When a thin (001)-oriented layer of scandium tantalum niobium germanide Sc2TaNbGe2 (thickness ≈ 15 Å) is calculated with HISS, the calculated band-gap energy is 0.00 eV.
We ran r2SCAN meta-GGA on Co2Pt3Ni4 intermetallic (C2/m, #12) and found that its density of states within about 0.2 eV of the Fermi energy is 0.829 states/eV per atom, its spin polarisation near the Fermi level is -69.04 % and its largest local spin magnetic moment μ_spin is 2.121 μB.
We ran DFT (PBEsol) on a copper dopant on a magnesium site in Mg2Cd3S4Te (I-4m2, #119) (25% Cu-doped) (remark: doubtful: the moment doesn't fit the electron count, so bands are partly filled on this k-mesh) and found that its total spin moment ms of the cell is 0.833 μB and its largest local spin magnetic moment μ_spin is 0.212 μB.
When a lithium dopant on a germanium site in iron cobalt germanide Fe2CoGe (F-43m, #216) (1 out of 8) is calculated with DFT-LDA (remark: doubtful: it includes the strain energy of another functional's geometry), the substitution energy E_sub is 1.20 eV.
When a nitrogen dopant on a phosphorus site (site 1 of 5) in Ga5AlP5As (P3m1, #156) (1 out of 15) is calculated with DFT-LDA (remark: doubtful: it includes the strain energy of another functional's geometry), the substitution energy E_sub is 0.14 eV.
We ran HSE06 hybrid DFT on the (10-10) surface plane of PtNi5 intermetallic (P-3m1, #164) (t_film = 8.9 Å) (remark: doubtful: it includes the strain energy of another functional's geometry) and found that its surface energy per unit area is 1.73 J m⁻².
We ran DFT-LDA on Sc4As3Se (Pm-3m) and found that its density of states within about 0.4 eV of the Fermi energy is 0.276 states/eV per atom.
When BeHg2Te3 (Cmc21) is calculated with DFT (PBEsol), the me* is 0.05 m0.
When the (010) surface plane of hafnium nickel silicide Hf2NiSi2 (C2/m, #12) (t_film = 7.7 Å) is calculated with r²SCAN+rVV10, the density of states within about 0.2 eV of the Fermi energy is 0.635 states/eV per atom.
When the strontium platinum silicide SrPt3Si2 (P63/mmc, #194) is calculated with r2SCAN meta-GGA, the volume is 18.6 Å3/atom.
When InGaAs2 (I-42d) is calculated with DFT (PBEsol), the ΔHf is -0.25 eV per atom.
We ran DFT (PBEsol) on the (11-20) surface plane of Al3BN2P2 (P3m1, #156) (t_film = 6.6 Å) and found that its surface energy per unit area is 0.73 J m⁻².